First-principles data

PBE0-D3(BJ) run on gas-phase reaction CH2CCHCHCHCCH → CHCCHCCHCCH + H2 finished: magnitude of the imaginary vibrational wavenumber at the saddle point = 1134 cm-1, shortest C-H distance in the transition state (breaking bond) = 1.575 Å, longest C-H distance in the transition state (breaking bond) = 1.600 Å, length of the forming H-H bond at the TS = 0.918 Å